DFT results

## Cl6 Cs2 Fe1 Pb1 in Immm
DFT-HSE06 results
largest magnitude of the magnetisation integrated over one Fe-centred atomic sphere: 3.60 Bohr magnetons

## Sr2YMn3O8 in P4/mmm
DFT-HSE06 results
largest magnitude of the magnetisation integrated over one Mn-centred atomic sphere: 3.55 Bohr magnetons

## Ag1 O8 S2 Ti1 in C2/m
DFT-HSE06 results
largest magnitude of the magnetisation integrated over one Ti-centred atomic sphere: 0.72 Bohr magnetons

## Ba1 Ni3 S3 in P6₃/m
DFT-HSE06 results
largest magnitude of the magnetisation integrated over one Ni-centred atomic sphere: 0.92 Bohr magnetons

## Cl6 Cr2 Rb1 in P-31m
DFT-HSE06 results
largest magnitude of the magnetisation integrated over one Cr-centred atomic sphere: 3.16 Bohr magnetons

## Cr1 Nb1 O6 Sc1 in P-31c
DFT-HSE06 results
largest magnitude of the magnetisation integrated over one Cr-centred atomic sphere: 1.69 Bohr magnetons

## Br2 Eu1 O2 Sr1 V1 in I4mm
DFT-HSE06 results
largest magnitude of the magnetisation integrated over one Eu-centred atomic sphere: 6.82 Bohr magnetons
largest magnitude of the magnetisation integrated over one V-centred atomic sphere: 2.12 Bohr magnetons

## Ce3 Ho1 N6 Pm2 in C2/m
DFT-HSE06 results
remark: 4f moments left out
largest magnitude of the magnetisation integrated over one Ce-centred atomic sphere: 0.80 Bohr magnetons

## Cu3 O16 P4 Sr3 in C2/c
DFT-HSE06 results
largest magnitude of the magnetisation integrated over one Cu-centred atomic sphere: 0.78 Bohr magnetons

## I8 K3 Tl4 in C2/m
DFT-HSE06 results
largest magnitude of the magnetisation integrated over one Tl-centred atomic sphere: 0.24 Bohr magnetons

## Ni3 O16 P4 V1 in Pm
DFT-HSE06 results
largest magnitude of the magnetisation integrated over one Ni-centred atomic sphere: 1.71 Bohr magnetons
largest magnitude of the magnetisation integrated over one O-centred atomic sphere: 0.19 Bohr magnetons

## Cl6 Na2 V1 in P2₁/c
DFT-HSE06 results
largest magnitude of the magnetisation integrated over one V-centred atomic sphere: 0.95 Bohr magnetons

## Mo16 O44 Y1 in P1
DFT-HSE06 results
largest magnitude of the magnetisation integrated over one Mo-centred atomic sphere: 1.22 Bohr magnetons
largest magnitude of the magnetisation integrated over one O-centred atomic sphere: 0.14 Bohr magnetons

## Cl9 Cr2 Cs3 in P6₃/mmc
DFT-HSE06 results
largest magnitude of the magnetisation integrated over one Cr-centred atomic sphere: 2.71 Bohr magnetons

## Cl8 Cu1 Mn3 in C2/m
DFT-HSE06 results
largest magnitude of the magnetisation integrated over one Mn-centred atomic sphere: 4.49 Bohr magnetons
largest magnitude of the magnetisation integrated over one Cu-centred atomic sphere: 0.70 Bohr magnetons
largest magnitude of the magnetisation integrated over one Cl-centred atomic sphere: 0.12 Bohr magnetons

## B2 Ce1 Ni1 O6 in R-3
DFT-HSE06 results
largest magnitude of the magnetisation integrated over one Ni-centred atomic sphere: 1.74 Bohr magnetons

## Cu3 Ir1 La6 O16 Sr2 in C2/m
DFT-HSE06 results
largest magnitude of the magnetisation integrated over one Cu-centred atomic sphere: 0.71 Bohr magnetons
largest magnitude of the magnetisation integrated over one Ir-centred atomic sphere: 0.52 Bohr magnetons
largest magnitude of the magnetisation integrated over one O-centred atomic sphere: 0.11 Bohr magnetons

## Ca2 O6 Ta1 V1 in P-1
DFT-HSE06 results
largest magnitude of the magnetisation integrated over one V-centred atomic sphere: 1.50 Bohr magnetons

## Au1 F6 Sr1 in C2/m
DFT-HSE06 results
largest magnitude of the magnetisation integrated over one Au-centred atomic sphere: 0.42 Bohr magnetons
largest magnitude of the magnetisation integrated over one F-centred atomic sphere: 0.13 Bohr magnetons

## Al1 O4 V2 in I4₁/amd
DFT-HSE06 results
largest magnitude of the magnetisation integrated over one V-centred atomic sphere: 1.83 Bohr magnetons

## Br8 Cd3 Mn1 in R-3m
DFT-HSE06 results
largest magnitude of the magnetisation integrated over one Mn-centred atomic sphere: 4.58 Bohr magnetons

## K3TlMn2Br8 in P-3m1
DFT-HSE06 results
largest magnitude of the magnetisation integrated over one Mn-centred atomic sphere: 4.36 Bohr magnetons

## Mn1 O12 Re2 Sr4 in R-3m
DFT-HSE06 results
largest magnitude of the magnetisation integrated over one Mn-centred atomic sphere: 4.10 Bohr magnetons

## CaMnSiO4(OH) in P212121
DFT-HSE06 results
largest magnitude of the magnetisation integrated over one Mn-centred atomic sphere: 3.29 Bohr magnetons